Relaxed structures from a DFT study of an O vacancy near the interface of amorphous Al2O3 on SnO(001)

They can include metastable forms and reference structures, such as a clean host or a free molecule. Learned potentials proposed many of the starting structures, and made any amorphous part.

A periodic cell (Al50O122Sn48), relaxed in r2SCAN+rVV10:
220
Lattice="10.7281 0 0 0 10.7281 0 0 0 28.4067" pbc="T T T"
Sn 4.543 4.602 1.643
Sn 9.967 4.724 1.617
Sn 7.193 7.36 1.633
Sn 9.738 10.101 1.632
Sn 7.1 1.945 1.659
Sn 1.763 2.021 1.671
Sn 1.866 7.42 1.82
Sn 4.345 9.97 1.85
O 8.55 3.354 2.666
O 5.689 0.566 2.842
O 0.332 0.737 2.807
O 5.944 5.931 2.773
O 3.259 6.002 2.797
O 8.627 6.044 2.777
O 5.768 8.607 2.825
O 0.397 8.794 2.784
O 2.996 0.641 2.9
O 8.354 0.693 2.92
O 5.864 3.249 2.904
O 3.185 3.316 2.874
O 0.493 3.42 2.907
O 0.594 6.107 2.879
O 8.454 8.73 2.857
O 3.081 8.666 3.123
Sn 7.266 4.644 3.915
Sn 4.448 1.971 4.026
Sn 9.788 2.058 3.958
Sn 1.876 4.68 4.009
Sn 4.56 7.249 4.028
Sn 9.851 7.402 3.962
Sn 7.101 10.016 4.009
Sn 1.641 10.102 4.046
Sn 1.786 1.93 6.505
Sn 7.145 1.905 6.499
Sn 4.577 4.566 6.504
Sn 9.94 4.621 6.491
Sn 1.847 7.294 6.502
Sn 7.211 7.273 6.498
Sn 4.411 9.931 6.507
Sn 9.772 9.98 6.501
O 5.737 0.537 7.618
O 0.377 0.601 7.623
O 3.203 3.238 7.632
O 8.568 3.263 7.583
O 3.253 5.922 7.614
O 8.617 5.948 7.639
O 0.421 8.645 7.598
O 5.791 8.584 7.614
O 3.053 0.557 7.665
O 8.415 0.584 7.697
O 5.885 3.22 7.724
O 0.514 3.284 7.703
O 5.94 5.902 7.661
O 0.578 5.965 7.677
O 3.114 8.602 7.744
O 8.476 8.626 7.707
Sn 4.47 1.879 8.802
Sn 9.83 1.928 8.785
Sn 1.896 4.602 8.794
Sn 7.265 4.58 8.79
Sn 4.531 7.244 8.797
Sn 9.893 7.29 8.795
Sn 7.093 9.946 8.801
Sn 1.73 9.962 8.798
Sn 9.973 4.464 11.245
Sn 1.811 1.802 11.267
Sn 7.144 1.83 11.335
Sn 4.655 4.503 11.29
Sn 1.938 7.217 11.292
Sn 7.166 7.223 11.299
Sn 9.756 9.934 11.284
Sn 4.401 9.869 11.372
O 3.271 3.135 12.332
O 0.349 0.516 12.371
O 8.609 3.173 12.387
O 3.315 5.843 12.39
O 0.633 5.866 12.426
O 8.669 5.858 12.352
O 0.408 8.542 12.358
O 3.029 0.483 12.52
O 5.72 0.492 12.475
O 8.389 0.473 12.506
O 0.567 3.172 12.468
O 5.999 5.847 12.483
O 5.797 8.545 12.463
O 5.925 3.174 12.575
O 3.101 8.521 12.623
O 8.481 8.515 12.565
Sn 9.92 7.176 13.362
Sn 1.983 4.46 13.528
Sn 9.87 1.858 13.627
Sn 7.31 4.511 13.632
Sn 4.462 1.845 13.66
Sn 4.541 7.161 13.693
Sn 1.699 9.906 13.661
Sn 7.084 9.892 13.658
O 10.479 4.573 15.622
Al 10.401 6.535 15.892
O 1.508 6.266 16.066
O 3.081 8.809 16.416
Al 1.362 4.541 16.546
O 0.098 8.209 16.666
O 8.933 6.07 16.916
O 2.586 3.494 17.04
Al 1.879 7.727 16.961
Al 9.518 4.393 17.099
O 8.874 0.058 17.311
O 0.548 1.632 17.308
O 8.618 2.98 17.572
Al 9.859 9.303 17.641
Al 3.856 9.798 17.586
O 5.794 4.048 17.674
Al 2.175 2.013 17.817
O 3.378 0.715 17.892
Al 9.682 1.534 17.884
O 8.299 8.549 17.968
O 5.638 9.415 17.979
O 0.268 4.716 18.058
Al 7.319 10.225 18.185
Al 6.949 2.986 18.379
Al 8.344 6.856 18.385
O 4.345 6.7 18.492
O 6.692 1.243 18.701
O 1.706 7.113 18.657
O 6.741 6.646 18.917
Al 5.724 5.15 19.026
Al 5.516 7.913 18.979
O 3.035 9.326 19.104
O 10.691 9.441 19.215
Al 0.477 5.922 19.377
O 9.567 1.258 19.605
O 9.437 6.195 19.596
O 2.181 1.95 19.681
Al 3.215 6.166 19.699
Al 2.995 0.285 19.826
O 7.075 4.09 19.806
Al 1.561 8.583 19.94
O 7.66 10.127 19.973
O 1.872 5.018 20.193
O 4.553 5.159 20.442
Al 6.412 0.792 20.475
Al 9.516 10.09 20.458
O 4.544 0.595 20.654
O 5.659 8.408 20.708
Al 2.069 3.314 20.812
O 0.52 7.285 20.791
O 2.966 7.365 21.038
Al 9.954 2.043 21.083
O 1.863 10.009 21.094
O 8.917 8.482 21.315
O 6.222 2.314 21.423
Al 9.387 6.694 21.374
Al 7.203 9.019 21.543
O 0.547 3.069 21.606
Al 7.221 3.901 21.581
O 10.026 0.416 21.84
O 3.534 3.183 21.808
O 8.82 3.163 21.844
O 7.835 5.813 21.904
Al 4.43 7.931 21.912
Al 4.601 1.811 21.965
Al 1.453 6.442 22.099
O 6.84 10.697 22.118
Al 4.312 4.854 22.238
O 10.549 5.598 22.368
O 4.955 6.505 22.743
Al 2.062 9.499 22.756
Al 10.075 3.916 22.948
O 2.596 5.299 22.921
O 5.985 4.332 23.024
O 3.826 9.229 22.957
O 6.885 8.239 23.1
Al 6.699 6.348 23.156
O 1.465 7.861 23.248
Al 7.345 0.619 23.649
Al 10.461 0.588 23.553
O 4.373 1.095 23.553
O 10.47 2.307 23.943
O 1.318 10.623 23.858
O 7.264 2.282 24.144
O 8.915 10.697 24.154
Al 4.647 9.981 24.344
O 9.083 4.409 24.368
Al 5.832 3.349 24.697
O 3.967 3.677 24.665
Al 2.624 4.829 24.655
O 6.381 10.38 24.83
O 7.122 6.631 24.861
Al 6.911 8.447 24.904
Al 1.427 7.457 24.958
Al 3.702 1.83 25.094
O 1.04 4.304 25.232
O 5.108 8.4 25.249
O 2.865 6.443 25.44
Al 8.34 2.99 25.455
O 10.651 6.729 25.482
Al 0.45 2.542 25.597
O 3.561 10.618 25.599
O 2.063 1.841 25.709
Al 10.059 5.033 25.723
Al 1.654 0.012 25.827
O 1.421 8.922 25.836
O 5.26 2.02 25.902
O 6.94 4.033 25.928
Al 9.044 10.611 25.946
O 10.653 0.594 26.013
O 8.451 8.859 26.052
Al 4.305 7.218 26.311
Al 7.045 5.72 26.367
O 7.928 1.151 26.468
O 9.809 3.316 26.473
Al 6.196 0.679 26.551
Al 9.588 7.562 26.7
O 8.754 5.983 26.884
O 5.533 6.245 27.025
O 3.456 8.289 27.443
Al 3.942 10.062 27.375
Al 1.628 8.71 27.619
O 2.155 10.432 27.706
O 10.696 8.158 27.91

A periodic cell (Al50O122Sn48, charge +1, net moment 1 μB), relaxed in r2SCAN+rVV10:
220
Lattice="10.7281 0 0 0 10.7281 0 0 0 28.4067" pbc="T T T"
Sn 7.235 7.419 1.537
Sn 7.14 2.025 1.581
Sn 1.77 2.097 1.596
Sn 4.533 4.681 1.563
Sn 9.987 4.77 1.557
Sn 9.778 10.145 1.567
Sn 1.845 7.435 1.782
Sn 4.411 10.085 1.786
O 8.561 3.404 2.597
O 0.383 0.779 2.747
O 5.945 6.028 2.683
O 3.249 6.079 2.747
O 8.629 6.095 2.689
O 5.788 8.717 2.678
O 3.059 0.704 2.77
O 5.728 0.652 2.756
O 8.389 0.748 2.827
O 5.876 3.332 2.801
O 3.186 3.385 2.801
O 0.503 3.455 2.849
O 0.586 6.133 2.848
O 0.424 8.825 2.752
O 8.478 8.776 2.778
O 3.138 8.768 2.919
Sn 7.27 4.717 3.839
Sn 4.475 2.064 3.95
Sn 9.812 2.103 3.902
Sn 4.591 7.34 3.922
Sn 9.847 7.445 3.919
Sn 7.146 10.08 3.93
Sn 1.879 4.719 3.975
Sn 1.69 10.165 3.957
Sn 7.166 1.959 6.449
Sn 9.952 4.658 6.443
Sn 7.225 7.325 6.45
Sn 1.806 1.976 6.458
Sn 4.591 4.632 6.456
Sn 1.864 7.343 6.451
Sn 4.439 9.995 6.455
Sn 9.802 10.019 6.454
O 8.582 3.302 7.535
O 0.446 8.681 7.546
O 0.405 0.636 7.567
O 3.08 0.614 7.612
O 5.767 0.604 7.567
O 8.445 0.623 7.623
O 0.528 3.319 7.647
O 3.219 3.297 7.563
O 0.59 6.001 7.609
O 3.264 5.983 7.561
O 5.949 5.965 7.61
O 8.625 5.99 7.574
O 5.814 8.648 7.556
O 8.502 8.669 7.643
O 5.899 3.287 7.654
O 3.137 8.66 7.667
Sn 9.851 1.964 8.738
Sn 1.909 4.649 8.743
Sn 7.277 4.633 8.743
Sn 4.546 7.308 8.749
Sn 9.91 7.326 8.744
Sn 7.121 9.998 8.75
Sn 4.491 1.943 8.752
Sn 1.758 10.007 8.75
Sn 1.828 1.835 11.243
Sn 9.989 4.489 11.228
Sn 7.166 1.868 11.302
Sn 4.664 4.556 11.261
Sn 1.946 7.249 11.276
Sn 7.19 7.266 11.279
Sn 4.425 9.921 11.339
Sn 9.78 9.946 11.272
O 0.377 0.529 12.349
O 3.283 3.182 12.293
O 8.682 5.883 12.326
O 5.745 0.547 12.444
O 0.581 3.189 12.446
O 8.624 3.198 12.367
O 0.642 5.881 12.408
O 3.323 5.887 12.375
O 0.428 8.553 12.363
O 5.82 8.599 12.427
O 3.055 0.529 12.493
O 8.412 0.497 12.464
O 5.939 3.228 12.525
O 6.009 5.902 12.456
O 8.505 8.536 12.56
O 3.125 8.569 12.575
Sn 9.934 7.186 13.361
Sn 1.998 4.487 13.511
Sn 4.482 1.896 13.626
Sn 9.887 1.877 13.602
Sn 7.318 4.548 13.601
Sn 1.729 9.941 13.639
Sn 7.103 9.935 13.632
Sn 4.561 7.212 13.661
O 10.469 4.541 15.648
Al 10.386 6.503 15.906
O 1.492 6.234 16.096
O 3.062 8.779 16.461
Al 1.349 4.511 16.572
O 0.079 8.176 16.695
O 8.923 6.038 16.944
Al 1.858 7.695 16.989
O 2.568 3.457 17.066
Al 9.507 4.359 17.124
O 8.852 0.025 17.351
O 0.534 1.588 17.354
O 8.605 2.949 17.612
Al 3.838 9.764 17.63
O 5.782 4.018 17.708
Al 9.841 9.27 17.67
O 3.365 0.682 17.948
Al 9.665 1.5 17.919
Al 2.159 1.981 17.852
O 8.282 8.516 18.012
O 5.622 9.382 18.027
O 0.257 4.678 18.09
Al 7.301 10.191 18.226
Al 6.932 2.951 18.409
Al 8.329 6.819 18.413
O 4.339 6.657 18.537
O 6.669 1.211 18.749
O 1.696 7.077 18.693
O 6.732 6.608 18.965
Al 5.507 7.876 19.018
Al 5.703 5.117 19.059
O 3.02 9.292 19.152
O 10.674 9.408 19.249
Al 0.461 5.887 19.401
O 9.547 1.218 19.644
O 9.421 6.157 19.628
O 2.165 1.923 19.724
Al 3.196 6.136 19.735
Al 2.979 0.257 19.86
O 7.046 4.042 19.851
Al 1.536 8.556 19.969
O 7.639 10.095 20.02
O 1.85 4.992 20.25
Al 6.383 0.759 20.514
O 4.529 5.115 20.48
Al 9.498 10.056 20.487
O 4.519 0.557 20.717
O 0.502 7.254 20.823
O 5.641 8.369 20.753
Al 2.057 3.281 20.857
Al 9.942 2.006 21.115
O 2.953 7.325 21.087
O 1.846 9.974 21.139
Al 9.378 6.66 21.401
O 8.9 8.446 21.355
O 6.203 2.267 21.497
Al 7.207 3.859 21.615
Al 7.186 8.977 21.574
O 0.532 3.03 21.654
O 10.017 0.38 21.878
O 3.516 3.138 21.872
O 8.803 3.114 21.894
O 7.824 5.771 21.942
Al 4.577 1.762 22.033
Al 4.414 7.896 21.957
Al 1.445 6.399 22.116
O 6.805 10.647 22.162
Al 4.297 4.819 22.266
O 10.538 5.562 22.402
O 4.942 6.468 22.786
Al 2.049 9.452 22.791
Al 10.071 3.881 22.971
O 2.586 5.26 22.963
O 3.812 9.183 23.033
O 5.972 4.297 23.074
O 6.868 8.206 23.145
Al 6.685 6.306 23.185
O 1.445 7.819 23.278
Al 10.466 0.55 23.582
O 4.341 1.047 23.642
Al 7.358 0.58 23.656
O 1.326 10.58 23.913
O 10.456 2.265 23.995
O 7.237 2.224 24.212
O 8.915 10.653 24.183
O 9.084 4.372 24.4
Al 4.628 9.953 24.412
Al 5.822 3.334 24.731
O 3.959 3.637 24.73
Al 2.618 4.794 24.69
O 7.098 6.579 24.895
Al 6.905 8.388 24.938
O 6.375 10.379 24.887
Al 1.413 7.409 24.98
Al 3.69 1.818 25.17
O 1.044 4.259 25.279
O 5.116 8.39 25.334
Al 8.359 2.974 25.465
O 2.858 6.408 25.471
O 10.638 6.687 25.52
Al 0.447 2.502 25.642
O 2.054 1.78 25.769
Al 10.063 4.989 25.761
O 3.609 10.584 25.754
O 1.422 8.866 25.876
Al 1.624 10.685 25.872
O 5.237 2.005 26.003
O 6.94 3.985 25.964
Al 9.06 10.548 25.97
O 10.649 0.545 26.051
O 8.417 8.814 26.063
Al 6.295 0.717 26.447
Al 7.026 5.67 26.401
Al 4.29 7.173 26.35
O 7.989 1.12 26.508
O 9.808 3.282 26.512
Al 9.534 7.507 26.711
O 8.731 5.927 26.909
O 5.514 6.194 27.059
O 3.419 8.218 27.499
Al 3.784 9.971 27.483
Al 1.538 8.618 27.665
O 2.048 10.352 27.776
O 10.594 8.136 27.927

A periodic cell (Al50O122Sn48, charge +2), relaxed in r2SCAN+rVV10:
220
Lattice="10.7281 0 0 0 10.7281 0 0 0 28.4067" pbc="T T T"
Sn 10 4.871 1.445
Sn 7.256 7.541 1.419
Sn 9.862 10.152 1.405
Sn 1.74 2.118 1.475
Sn 7.091 2.207 1.508
Sn 4.44 4.797 1.47
Sn 4.451 10.145 1.652
Sn 1.861 7.395 1.751
O 8.478 3.531 2.417
O 5.739 0.831 2.498
O 8.366 0.892 2.517
O 5.919 6.175 2.527
O 3.084 0.707 2.62
O 5.827 3.466 2.642
O 8.618 6.217 2.563
O 5.855 8.887 2.592
O 0.39 0.78 2.663
O 3.117 3.397 2.687
O 0.438 3.464 2.723
O 0.484 8.826 2.659
O 8.542 8.9 2.67
O 0.563 6.126 2.82
O 3.229 6.09 2.788
O 3.218 8.785 2.75
Sn 7.244 4.867 3.707
Sn 4.441 2.125 3.813
Sn 9.784 2.145 3.752
Sn 4.619 7.439 3.849
Sn 9.85 7.518 3.846
Sn 7.202 10.219 3.764
Sn 1.826 4.699 3.938
Sn 1.728 10.186 3.851
Sn 1.794 1.997 6.395
Sn 7.153 2.062 6.378
Sn 4.58 4.698 6.392
Sn 9.938 4.705 6.381
Sn 1.888 7.362 6.386
Sn 7.249 7.423 6.386
Sn 4.468 10.064 6.387
Sn 9.832 10.069 6.385
O 3.089 0.646 7.533
O 0.416 0.653 7.523
O 5.777 0.705 7.49
O 8.455 0.704 7.494
O 3.194 3.328 7.462
O 8.558 3.384 7.485
O 0.594 6.014 7.526
O 3.27 6.017 7.523
O 5.955 6.063 7.502
O 8.629 6.074 7.486
O 0.488 8.698 7.455
O 5.855 8.747 7.495
O 0.503 3.334 7.561
O 5.871 3.39 7.597
O 3.178 8.694 7.564
O 8.544 8.752 7.582
Sn 4.482 2.01 8.687
Sn 9.839 2.009 8.675
Sn 1.898 4.669 8.679
Sn 7.265 4.728 8.681
Sn 4.571 7.375 8.684
Sn 9.934 7.375 8.677
Sn 1.787 10.029 8.685
Sn 7.152 10.095 8.681
Sn 1.824 1.858 11.215
Sn 9.995 4.526 11.212
Sn 4.661 4.618 11.231
Sn 7.166 1.943 11.267
Sn 1.965 7.265 11.257
Sn 7.231 7.344 11.259
Sn 4.455 9.982 11.299
Sn 9.803 9.964 11.257
O 3.27 3.219 12.233
O 0.392 0.532 12.344
O 8.7 5.943 12.298
O 0.471 8.551 12.345
O 5.757 0.633 12.406
O 8.421 0.551 12.392
O 0.571 3.198 12.421
O 8.614 3.253 12.352
O 0.655 5.884 12.392
O 3.336 5.921 12.38
O 6.024 5.988 12.404
O 5.865 8.686 12.394
O 3.069 0.564 12.453
O 5.925 3.315 12.492
O 3.17 8.608 12.51
O 8.554 8.592 12.571
Sn 9.965 7.209 13.364
Sn 2.002 4.501 13.497
Sn 9.882 1.905 13.575
Sn 4.481 1.956 13.587
Sn 7.314 4.619 13.572
Sn 4.593 7.275 13.625
Sn 1.765 9.962 13.608
Sn 7.126 10.015 13.604
O 10.503 4.524 15.683
Al 10.407 6.485 15.924
O 1.516 6.222 16.128
O 3.057 8.801 16.521
Al 1.372 4.503 16.623
O 0.091 8.154 16.733
O 8.939 6.018 16.959
Al 1.872 7.686 17.021
Al 9.526 4.34 17.15
O 2.6 3.483 17.17
O 8.88 0.02 17.404
O 0.557 1.616 17.404
O 8.623 2.928 17.638
O 5.795 4 17.67
Al 9.853 9.254 17.704
Al 3.837 9.778 17.692
Al 2.171 2.001 17.938
O 3.37 0.695 18.049
Al 9.693 1.494 17.973
O 8.287 8.505 18.028
O 0.266 4.666 18.133
O 5.625 9.384 18.062
Al 7.314 10.182 18.254
Al 6.932 2.931 18.391
Al 8.334 6.805 18.419
O 4.345 6.651 18.545
O 1.716 7.049 18.731
O 6.67 1.199 18.775
Al 5.69 5.107 19.011
O 6.733 6.593 18.966
Al 5.515 7.868 19.033
O 3.026 9.289 19.216
O 10.688 9.395 19.285
Al 0.461 5.878 19.433
O 9.429 6.165 19.647
O 9.602 1.21 19.704
Al 3.186 6.127 19.732
O 2.139 1.923 19.821
O 7.045 4.036 19.816
Al 2.978 0.254 19.938
Al 1.538 8.552 20.012
O 7.662 10.09 20.043
O 1.827 4.985 20.351
O 4.505 5.059 20.434
Al 6.385 0.748 20.544
Al 9.509 10.051 20.521
O 4.51 0.548 20.812
O 5.649 8.365 20.768
O 0.514 7.246 20.859
Al 2.068 3.264 20.972
O 2.969 7.298 21.116
Al 9.987 1.97 21.193
O 1.845 9.948 21.208
Al 9.402 6.671 21.414
O 8.916 8.442 21.381
O 6.222 2.269 21.512
Al 7.248 3.853 21.554
Al 7.197 8.959 21.596
O 10.009 0.349 21.948
O 0.576 2.969 21.854
O 8.842 3.13 21.887
O 7.858 5.73 21.932
O 3.555 3.111 21.952
Al 4.419 7.917 21.976
Al 4.623 1.733 22.139
Al 1.489 6.359 22.12
Al 4.308 4.829 22.208
O 6.785 10.62 22.168
O 10.558 5.569 22.437
O 4.96 6.454 22.739
Al 2.052 9.415 22.856
Al 10.071 3.922 22.974
O 5.991 4.309 23.027
O 2.643 5.21 23.001
O 6.921 8.116 23.147
O 3.83 9.194 23.097
Al 6.7 6.286 23.15
O 1.489 7.756 23.319
Al 7.229 0.457 23.739
Al 10.379 0.452 23.672
O 4.527 1.134 23.84
O 1.273 10.53 23.966
O 7.199 2.165 24.179
O 10.199 2.171 24.171
O 8.828 10.584 24.238
O 9.048 4.355 24.409
Al 5.878 3.337 24.525
Al 4.675 9.843 24.544
Al 2.687 4.672 24.709
O 6.391 10.132 24.843
O 4.093 3.54 24.919
O 7.035 6.444 24.897
Al 1.422 7.293 25.004
Al 6.876 8.328 24.953
Al 8.598 2.757 25.244
O 1.061 4.146 25.183
O 5.085 8.234 25.405
Al 3.803 1.706 25.455
O 2.849 6.276 25.529
O 10.637 6.596 25.572
Al 0.49 2.446 25.697
O 2.062 1.679 25.82
Al 10.048 4.922 25.786
O 3.577 10.469 25.811
O 1.397 8.753 25.903
Al 1.555 10.585 25.888
Al 8.923 10.509 26.023
O 10.581 0.427 26.089
O 6.9 3.71 26.085
O 8.384 8.732 26.116
Al 7.002 5.533 26.395
Al 4.274 7.033 26.411
O 8.028 1.267 26.482
O 9.856 3.261 26.533
O 5.048 1.729 26.704
Al 9.488 7.427 26.728
O 8.684 5.828 26.906
Al 6.64 2.141 27.112
O 5.494 6.005 27.094
O 3.39 8.105 27.54
Al 3.659 9.864 27.497
Al 1.47 8.487 27.682
O 1.951 10.23 27.819
O 10.53 8.019 27.979

A periodic cell (Al50O122Sn48, charge +2), relaxed in r2SCAN+rVV10:
220
Lattice="10.7281 0 0 0 10.7281 0 0 0 28.4067" pbc="T T T"
Sn 1.694 2.032 1.421
Sn 7.219 7.444 1.409
Sn 9.877 10.11 1.389
Sn 7.049 2.132 1.49
Sn 4.333 4.668 1.454
Sn 9.904 4.846 1.476
Sn 4.486 9.976 1.457
Sn 1.786 7.274 1.733
O 3.117 0.565 2.429
O 5.774 0.672 2.41
O 8.358 3.518 2.393
O 8.387 0.874 2.479
O 5.819 6.03 2.452
O 5.712 3.317 2.598
O 8.516 6.19 2.648
O 3.238 8.651 2.639
O 5.869 8.738 2.583
O 0.483 8.784 2.648
O 8.55 8.875 2.595
O 0.421 0.739 2.684
O 3.008 3.243 2.702
O 0.338 3.424 2.666
O 3.132 5.943 2.789
O 0.461 6.078 2.873
Sn 4.382 1.938 3.728
Sn 9.765 2.08 3.74
Sn 7.132 4.784 3.699
Sn 7.174 10.147 3.701
Sn 4.572 7.337 3.794
Sn 1.797 10.1 3.769
Sn 1.747 4.597 3.937
Sn 9.805 7.501 3.863
Sn 1.757 1.916 6.38
Sn 7.118 1.988 6.361
Sn 4.517 4.582 6.373
Sn 9.873 4.667 6.371
Sn 1.852 7.283 6.371
Sn 7.21 7.347 6.371
Sn 4.466 9.947 6.367
Sn 9.832 10.035 6.369
O 0.481 8.655 7.438
O 3.082 0.534 7.484
O 5.77 0.598 7.472
O 8.448 0.664 7.484
O 3.134 3.217 7.477
O 0.443 3.29 7.519
O 8.498 3.344 7.47
O 3.211 5.906 7.503
O 0.533 5.968 7.523
O 5.894 5.953 7.457
O 8.569 6.034 7.508
O 3.167 8.582 7.549
O 5.846 8.639 7.519
O 8.534 8.714 7.532
O 0.408 0.608 7.55
O 5.812 3.283 7.589
Sn 4.449 1.896 8.67
Sn 9.804 1.971 8.663
Sn 1.838 4.592 8.664
Sn 7.201 4.654 8.668
Sn 4.535 7.262 8.668
Sn 9.9 7.34 8.662
Sn 1.783 9.952 8.668
Sn 7.146 10.024 8.664
Sn 1.795 1.801 11.202
Sn 4.625 4.525 11.224
Sn 9.954 4.498 11.207
Sn 1.939 7.199 11.238
Sn 9.787 9.938 11.242
Sn 7.137 1.885 11.261
Sn 7.205 7.275 11.252
Sn 4.445 9.889 11.283
O 3.23 3.132 12.25
O 8.575 3.223 12.341
O 8.665 5.915 12.323
O 0.457 8.521 12.315
O 0.373 0.501 12.353
O 3.052 0.474 12.413
O 5.739 0.543 12.392
O 8.405 0.523 12.397
O 0.534 3.169 12.397
O 3.3 5.833 12.359
O 0.62 5.853 12.394
O 5.988 5.897 12.379
O 5.85 8.596 12.408
O 5.887 3.225 12.504
O 3.154 8.52 12.498
O 8.542 8.568 12.538
Sn 9.946 7.192 13.354
Sn 1.964 4.446 13.488
Sn 4.451 1.859 13.577
Sn 9.854 1.873 13.565
Sn 7.275 4.556 13.572
Sn 4.562 7.187 13.612
Sn 1.751 9.899 13.585
Sn 7.112 9.954 13.595
O 10.508 4.573 15.692
Al 10.418 6.535 15.924
O 1.529 6.272 16.118
O 3.085 8.846 16.526
Al 1.385 4.554 16.617
O 0.109 8.204 16.739
O 8.953 6.072 16.971
Al 1.892 7.734 17.012
O 2.611 3.535 17.17
Al 9.541 4.395 17.162
O 8.904 0.075 17.42
O 0.575 1.659 17.424
O 8.648 2.986 17.673
O 5.815 4.046 17.729
Al 9.878 9.309 17.711
Al 3.865 9.825 17.693
Al 2.193 2.05 17.933
O 3.393 0.744 18.045
Al 9.712 1.547 17.997
O 8.313 8.56 18.039
O 0.284 4.732 18.135
O 5.652 9.437 18.085
Al 7.344 10.23 18.268
Al 6.967 2.989 18.442
Al 8.357 6.862 18.43
O 4.376 6.707 18.562
O 1.742 7.113 18.728
O 6.716 1.246 18.793
O 6.763 6.656 18.994
Al 5.733 5.166 19.059
Al 5.542 7.924 19.057
O 3.055 9.344 19.221
O 10.703 9.448 19.301
Al 0.481 5.949 19.429
O 9.62 1.256 19.731
Al 3.218 6.179 19.741
O 9.445 6.222 19.667
O 2.168 1.975 19.818
Al 3.011 0.309 19.928
O 7.091 4.111 19.863
Al 1.562 8.613 20.006
O 7.685 10.125 20.067
O 1.85 5.045 20.331
O 4.553 5.149 20.48
Al 9.523 10.094 20.544
Al 6.446 0.775 20.553
O 4.558 0.602 20.786
O 5.682 8.395 20.806
Al 2.079 3.332 20.948
O 0.538 7.315 20.853
O 2.998 7.35 21.123
Al 10.008 2.018 21.217
O 1.88 10.005 21.213
Al 9.41 6.718 21.434
O 8.927 8.485 21.436
O 6.286 2.315 21.486
Al 7.276 3.911 21.612
Al 7.209 8.98 21.667
O 0.609 3.018 21.862
O 3.574 3.193 21.9
O 8.882 3.193 21.908
O 10.024 0.396 21.976
Al 4.666 1.86 22.028
O 7.862 5.795 22.004
Al 4.451 7.925 21.994
Al 1.511 6.423 22.101
O 6.82 10.66 22.208
Al 4.341 4.867 22.254
O 10.585 5.631 22.419
O 4.968 6.485 22.814
Al 2.079 9.458 22.857
Al 10.122 3.991 22.969
O 2.634 5.258 22.963
O 6.009 4.3 23.111
O 3.874 9.224 23.098
Al 6.705 6.327 23.243
O 6.884 8.168 23.244
O 1.526 7.806 23.311
Al 10.448 0.486 23.69
O 4.494 1.248 23.706
Al 7.365 0.471 23.765
O 1.351 10.599 23.974
O 7.291 2.178 24.164
O 10.24 2.192 24.205
Al 4.701 10.258 24.257
O 8.926 10.566 24.291
O 9.12 4.427 24.401
Al 5.882 3.241 24.659
Al 2.678 4.716 24.656
O 4.039 3.599 24.829
O 6.356 10.184 24.797
O 6.929 6.538 25.008
Al 1.514 7.333 24.996
Al 6.812 8.418 25.1
Al 8.657 2.832 25.224
O 1.078 4.186 25.171
Al 3.778 1.819 25.371
O 2.944 6.292 25.47
O 10.721 6.657 25.577
Al 0.519 2.474 25.734
O 3.683 10.58 25.674
Al 10.115 4.978 25.788
O 2.107 1.748 25.874
O 1.555 8.794 25.875
Al 1.692 10.63 25.942
O 5.163 8.383 26.04
O 7.098 3.751 26.088
Al 9.045 10.534 26.084
O 10.698 0.449 26.156
O 5.314 1.99 26.204
O 8.396 8.792 26.161
Al 7.072 5.537 26.443
O 8.124 1.27 26.494
O 9.9 3.318 26.543
Al 4.318 6.853 26.549
Al 9.545 7.495 26.712
O 8.758 5.898 26.881
Al 6.77 2.188 27.093
Al 3.953 9.464 27.107
O 5.517 5.779 27.17
O 3.308 7.839 27.628
Al 1.57 8.507 27.675
O 2.288 10.161 27.727
O 10.592 8.161 27.917
